DFT results

Task: estimate the TASK result for H interstitial (H_i) near the interface, m-HfO2(001) on a-SiO2 (0.2 Å deep in the amorphous SiO2 measured from interface #2, number of bonds: 1 to O for charge +2 e, 1 to Hf and 1 to Si for charge -1 e) (remark: one site in one model; one charge is only metastable; the same calculation in HSE06 missed its lab check).
Answer: trap level Et(+2/+1) above EV of monoclinic HfO2 -0.58 eV